crystal & case & method & remark & kinematic minimum of the He ion energy for producing the threshold recoil [eV] & kinematic minimum of the Ne ion energy for producing the threshold recoil [eV] & kinematic minimum of the Ar ion energy for producing the threshold recoil [eV] & kinematic minimum of the Kr ion energy for producing the threshold recoil [eV] & kinematic minimum of the Xe ion energy for producing the threshold recoil [eV] & electron beam energy at the knock-on threshold [keV] \\
\hline
initially bare cubic TaN(100), then modified (added Cl: 10.4 per nm²) & recoil ejection of Cl from the surface, topmost Cl, bonded to 1 surface Ta atom, initial velocity along the outward normal, 0.77 nm² supercell, T = 0 K & r2SCAN molecular dynamics & not checked against measurements; may be off, as the trajectory didn't conserve energy well; the fragment may still share charge with the slab where its flight was stopped; r2SCAN probably overstates the slab's magnetism; from the kinematics of one elastic head-on hit from behind, so not a sputtering threshold & 14.0 & 5.52 & 5.13 & 6.11 & 7.63 & 76.8 \\